First-principles data

compound & space group & method & result \\
\hline
Cs2Pd9Pt4Rh2Te30 & P-31m & DFT-r2SCAN & average volume per atom 27.2 Å^3/atom \\
PbZnH$_{6}$F$_{12}$ & R$\bar{3}$ & r2SCAN+rVV10 & magnetic moment 0.00 μB per atom \\
potassium sodium strontium oxide K$_{2}$Na$_{4}$Sr$_{12}$O$_{15}$ & P$\bar{3}$m1 & r2SCAN+rVV10 & E$_{form}$ -2.54 eV atom⁻¹ \\
intermetallic Y$_{2}$OsIr$_{3}$(10$\bar{1}$1) surface & R$\bar{3}$m & DFT-r2SCAN & E$_{surf}$ 2.10 J m⁻² \\